DFT results

Q: What does r2SCAN+U give for triclinic BCAO [P1̄, #2]?
A: The effective mass mn* for electrons 2° away from the c axis is 0.41 m₀, the effective mass of electrons (16° from the normal to the a–c plane) is 0.45 m₀ and the electron effective mass me* at 18° from a is 0.51 m₀.

Task: estimate the r²SCAN result for Na4WO2N2 [P-1].
Answer: me* at 13° from [11̄0] 0.57 m₀, me* at 12° from [110] 0.63 m₀ and me* at 4° from the ab-plane normal 0.98 m₀